Computed values

compound; symmetry; case; method; remark; result; experimental value
NaCl-type caesium chloride; -; (110) facet, 12.5 Å film; DFT (PBE); -; theoretical band gap 4.1 eV; bulk CsCl (Pm-3m): band gap = 8.0 eV
GaAlNAs; P3m1; C_N center, 11.1% C; DFT (PBEsol); -; "lattice constant a 3.540 Å; lattice constant c 6.051 Å; mean distance from the doped site to its 4 nearest neighbours 2.034 Å; change in volume per atom -0.426 %"; -
Co3Ge2; P-6m2; (11-20) surface, 7.8 Å film; DFT (PBEsol); -; magnetic moment 0.4 μB per atom; -
In4P3N; P-43m; -; DFT-LDA; doubtful; density of states within about 0.4 eV of the Fermi level 0.073 states/eV per atom; -
In2GaAlP4; Cm; (010) surface, 4.0 Å film; DFT (PBEsol); -; theoretical band gap 1.9 eV; bulk Al0.25Ga0.25In0.5P (alloy, F-43m): band gap = 2.25 eV (disordered alloy, at direct-indirect crossover composition)
ZrSnS2Se2; Cm; free-standing 2D crystal, 1 layer; PBE+D3(BJ); -; formation energy -0.8 eV per atom; -
Si2CGe; Pmm2; O substituting for C, 1 in 8; DFT (PBEsol); -; density of states within about 0.4 eV of the Fermi level 0.117 states/eV per atom; -
GeSi3C3Sn; P3m1; (11-20) facet, 5.0 Å film; DFT-LDA; -; surface energy 1.4 J/m²; -